Simulation summary

SevenNet-l3i5 (machine-learned potential) run on MgAl2SnO6 [R3] finished: elastic constant C44 = 89.59 GPa, Poisson's ratio (Hill average) = 0.268, longitudinal speed of sound in a polycrystal = 8.018 km/s, transverse speed of sound in a polycrystal = 4.512 km/s, elastic Debye temperature = 692.4 K
PET-OMAD-S (machine-learned potential) run on AgCu [P4/mmm] finished: elastic constant C44 = 68.66 GPa, Poisson's ratio (Hill average) = 0.356, longitudinal speed of sound in a polycrystal = 4.286 km/s, transverse speed of sound in a polycrystal = 2.024 km/s, elastic Debye temperature = 281.2 K
MACE-MPA-0 (machine-learned potential) run on ordered Sn0.25Ge0.5Si0.25Te2 [No. 81] finished: elastic constant C44 = 10.26 GPa, Poisson's ratio (Hill average) = 0.310, longitudinal speed of sound in a polycrystal = 2.115 km/s, transverse speed of sound in a polycrystal = 1.110 km/s, elastic Debye temperature = 111.7 K
DFT (PBEsol) run on CrPt4Ni3 [No. 139] finished: elastic constant C44 = 137.3 GPa, Poisson's ratio (Hill average) = 0.304, longitudinal speed of sound in a polycrystal = 4.993 km/s, transverse speed of sound in a polycrystal = 2.649 km/s, elastic Debye temperature = 375.0 K
PET-OMat-S (machine-learned potential) run on TaTiCo4Mo2 [No. 115] finished: elastic constant C44 = 81.73 GPa, Poisson's ratio (Hill average) = 0.360, longitudinal speed of sound in a polycrystal = 5.101 km/s, transverse speed of sound in a polycrystal = 2.388 km/s, elastic Debye temperature = 338.1 K
PET-OMat-S (machine-learned potential) run on Sc4Pd2AgIn [R-3m] finished: elastic constant C44 = 22.42 GPa, Poisson's ratio (Hill average) = 0.370, longitudinal speed of sound in a polycrystal = 4.344 km/s, transverse speed of sound in a polycrystal = 1.971 km/s, elastic Debye temperature = 244.5 K
PET-OMat-S (machine-learned potential) run on Li3BiSe4 [No. 121] finished: elastic constant C44 = 10.78 GPa, Poisson's ratio (Hill average) = 0.342, longitudinal speed of sound in a polycrystal = 2.879 km/s, transverse speed of sound in a polycrystal = 1.412 km/s, elastic Debye temperature = 158.1 K
PET-OMat-S (machine-learned potential) run on Pb4MgSe3Te2 [No. 166] finished: elastic constant C44 = 31.76 GPa, Poisson's ratio (Hill average) = 0.297, longitudinal speed of sound in a polycrystal = 3.113 km/s, transverse speed of sound in a polycrystal = 1.673 km/s, elastic Debye temperature = 178.6 K
PET-OMat-S (machine-learned potential) run on BaPdIrSi2 [No. 119] finished: elastic constant C44 = 39.67 GPa, Poisson's ratio (Hill average) = 0.283, longitudinal speed of sound in a polycrystal = 3.599 km/s, transverse speed of sound in a polycrystal = 1.979 km/s, elastic Debye temperature = 236.8 K
MACE-MPA-0 (machine-learned potential) run on PtNi7 [P-6m2] finished: elastic constant C44 = 64.92 GPa, Poisson's ratio (Hill average) = 0.326, longitudinal speed of sound in a polycrystal = 5.393 km/s, transverse speed of sound in a polycrystal = 2.738 km/s, elastic Debye temperature = 403.5 K
SevenNet-0 (machine-learned potential) run on InPbTe2 [No. 123] finished: elastic constant C44 = 12.03 GPa, Poisson's ratio (Hill average) = 0.286, longitudinal speed of sound in a polycrystal = 2.962 km/s, transverse speed of sound in a polycrystal = 1.621 km/s, elastic Debye temperature = 167.3 K
MACE-MPA-0 (machine-learned potential) run on Sr2Mo2NO5 [No. 123] finished: elastic constant C44 = 58.34 GPa, Poisson's ratio (Hill average) = 0.319, longitudinal speed of sound in a polycrystal = 6.310 km/s, transverse speed of sound in a polycrystal = 3.256 km/s, elastic Debye temperature = 456.8 K